* (100)-oriented TiTa₂W₂Mo₄ surface [C2/m], film 19.2 angstroms in thickness: BEEF-vdW (remark: doubtful: it includes the strain energy of another functional's geometry) surface energy σ 3.24 J m-2
* MoPt₂Si₃ [Pmc2₁], point defect Ni_Pt (10-fold site), 1/8 substitution: PET-OMat-S (machine-learned potential) substitution energy 0.46 eV
* Sn₂GeSeTe₂ [P3m1]: r2SCANh calculated widest band gap in the vicinity of the Fermi level 0.724 eV, calculated energy gap between occupied and unoccupied states 0.724 eV
* Au2Al [Cmc21], (110) surface, 9.6 Å film: DFT (PBEsol) surface energy σ 1.12 J m-2
* (100)-oriented RhPd₈ surface [I4/mmm], film 8.2 angstroms in thickness: r2SCAN+SOC calculated band gap E_g 0.00 eV
* BaIrSbO6 [P312]: r2SCAN meta-GGA ΔH_f -1.71 eV/atom
* Sn₃Si₅C₆Ge₂ [P1], point defect P_C (site 4 of 6), 1/12 substitution: DFT (PBEsol) (remark: doubtful: the cells may differ in a second way, such as a distortion that only some of them made, so their differences needn't come from the stated change) unit cell dimension a 3.320 Å, cell parameter along the b axis 6.521 Å, c-axis length 11.76 Å, ΔV_atom/V_atom 4.846 %
* (100)-oriented VAlO₃ surface [P2₁/m], film 14.7 angstroms in thickness: PBEsol+DMFT (remark: not the ground state) maximum long-time d-shell magnetic moment in the paramagnetic phase 1.965 Bohr magnetons, maximum equal-time d-shell moment 2.197 Bohr magnetons
* (110)-oriented Mg₂Y₃Ag surface [P4/mmm], film 5.2 angstroms in thickness: DFT (PBEsol) (remark: doubtful) D(E) averaged from about 0.2 eV below to about 0.2 eV above E_F 1.392 states/eV per atom
* Co3GaAl3 [R-3m]: SevenNet-l3i5 (machine-learned potential) elastic stiffness constant C44 55.19 GPa, Poisson's ratio (Voigt–Reuss–Hill average) 0.307, longitudinal acoustic velocity (polycrystalline average) 6.308 km/s, polycrystalline shear wave velocity 3.329 km/s, Debye temperature derived from elastic moduli 469.2 K
* Ta₅Ti₂C₇ [R-3m]: BEEF-vdW D(E) averaged from about 0.4 eV below to about 0.4 eV above E_F 0.305 states/eV per atom
* YSc₄InN₆ [Pm], point defect Va_Sc⁰ (site 4 of 4), periodic cell with 24 atoms: B3LYP (remark: doubtful: the moment doesn't fit the electron count, so bands are partly filled on this k-mesh) calculated widest band gap in the vicinity of the Fermi level 1.376 eV, calculated energy gap between occupied and unoccupied states 0.000 eV, total magnetization of the cell 2 Bohr magnetons, highest spin magnetic moment among all atomic sites 0.564 Bohr magnetons
* ScNbPt₂Sn₂ [Pmn2₁]: PET-OMat-S+D3(BJ) (machine-learned potential) volume per atom 20.6 Å³ per atom
* MgZnSSe [Pm]: DFT (PBEsol) ΔH_f -1.01 eV/atom
* Na₂Al₂SSe₃ [C2], point defect Sb_S, 1/6 substitution: SCAN calculated widest band gap in the vicinity of the Fermi level 1.828 eV, calculated energy gap between occupied and unoccupied states 0.850 eV
* TaNi₂Zn [P4/mmm]: DFT (PBEsol) bulk elastic modulus 195 GPa
* ZrHfS₃Se [Cm]: HSE06+D3(BJ) (remark: doubtful: it includes the strain energy of another functional's geometry) ΔH_f -1.77 eV/atom
* (11-20)-oriented Mg₂Pd₃Sn₃ surface [P6₃/mcm], film 7.9 angstroms in thickness: BLYP (remark: doubtful: it includes the strain energy of another functional's geometry) surface energy σ 0.60 J m-2
* Na2AuCoO4 [Amm2], N substituting for O (5-fold site), 1 in 16: r2SCAN+rVV10 (remark: not the ground state) total magnetization of the cell 9 Bohr magnetons, highest spin magnetic moment among all atomic sites 1.932 Bohr magnetons
* In4Ga3AlSe8 [P-42m], Zn substituting for In, 1 in 8: MACE-MPA-0 (machine-learned potential) substitution energy 0.41 eV
* HfZr₅VSb₂ [Amm2]: DFT-LDA (remark: doubtful: it includes the strain energy of another functional's geometry) ΔH_f -0.45 eV/atom
* (100)-oriented ordered AlP₀.₈Sb₀.₂ surface [I-4], film 8.8 angstroms in thickness: HISS+SOC calculated band gap E_g 0.68 eV
* BaMgZnGa2 [I-4m2], (100) surface, 9.1 Å film: DFT (PBEsol) D(E) averaged from about 0.2 eV below to about 0.2 eV above E_F 0.560 states/eV per atom
* strontium orthostannate (Sr₂SnO₄) [Cmce], point defect Cd_Sr, 1/8 substitution: HSE06 hybrid DFT substitution energy 4.30 eV
* (11-20)-oriented NaLi₂LaP₂ surface [P-3m1], film 6.4 angstroms in thickness: HSE12 calculated minimum direct band gap 1.714 eV
* (110)-oriented ordered Ta₀.₆Nb₀.₄W surface [P2/m], film 4.7 angstroms in thickness: r2SCAN+SOC (remark: doubtful: it includes the strain energy of another functional's geometry) surface energy σ 3.33 J m-2
* Ag6SnSb [Pmm2]: DFT (PBEsol) volume per atom 18.4 Å³ per atom
* Nb₂Pt, (101) slab, thickness t ≈ 12 Å: r2SCAN meta-GGA D(E) averaged from about 0.2 eV below to about 0.2 eV above E_F 0.982 states/eV per atom
* Al₄NPAs₂ [I-42m]: PET-MAD-S 1.6 (machine-learned potential) bulk elastic modulus 96 GPa
* (100)-oriented Zr₂Rh₂Au surface [P4/mbm], film 7.3 angstroms in thickness: HSE06 hybrid DFT (remark: doubtful: the cells may differ in a second way, such as a distortion that only some of them made, so their differences needn't come from the stated change) electron work function 3.83 eV
* Y₃Mn₂Ni₇ [C2/m]: HSE06 hybrid DFT D(E) averaged from about 0.4 eV below to about 0.4 eV above E_F 0.388 states/eV per atom, degree of spin polarisation around E_F -18.74 %, highest spin magnetic moment among all atomic sites 3.826 Bohr magnetons
* SnGe₃S₂Se₂ [R3m]: DFT (PBEsol) ΔH_f -0.30 eV/atom